{"compound": "TaSn2", "space_group": "P6222", "system": "(0001) surface, 12.3 Å film", "method": "LDA", "density of states within about 0.2 eV of the Fermi energy [states/eV per atom]": 0.905}
{"compound": "rhombohedral MnFe2Ni2", "space_group": "R-3m", "system": "Ru_Fe, on 1 of 14 sublattice sites", "method": "AM05", "remark": "doubtful: it includes the strain energy of another functional's geometry", "energy of substitution [eV]": 0.41}